{"formula": "TaMoCo₆", "sg": "P4/mmm", "xc": "DFT-PBEsol", "magnetic moment [Bohr magnetons per atom]": 0.01}
{"formula": "Ba2NdSbO6", "sg": "R-3", "case": "-2.4% uniaxial strain along [0001]", "xc": "DFT-PBE", "magnetic moment [Bohr magnetons per atom]": 0.30}
{"formula": "L12 Ni₃Fe", "xc": "PW91", "magnetic moment [Bohr magnetons per atom]": 1.19, "measured": "saturation moment per atom = 1.2 μB (Cu3Au type, 0 K, ordered state)"}
{"formula": "Rb₃K₂Fe₃O₆", "sg": "I4̄2d", "xc": "PBE+U", "magnetic moment [Bohr magnetons per atom]": 0.21}
{"formula": "BaCoSi", "sg": "P2₁/c", "xc": "DFT-PBE", "magnetic moment [Bohr magnetons per atom]": 0.00}
{"formula": "CoFe", "sg": "Pm3̄m", "case": "-2% uniaxial deformation along [111]", "xc": "DFT-PBEsol", "magnetic moment [Bohr magnetons per atom]": 2.20, "measured": "unstrained CoFe (ordered CsCl type, Pm-3m): saturation moment per atom = 2.5 μB (298 K, atomically ordered, approximate value)"}
{"formula": "VNbO4", "sg": "P21", "xc": "DFT-PBEsol", "magnetic moment [Bohr magnetons per atom]": 0.33}
{"formula": "LaTiPt2", "sg": "Fm-3m", "xc": "DFT-PBEsol", "remark": "not the ground state", "magnetic moment [Bohr magnetons per atom]": 0.27}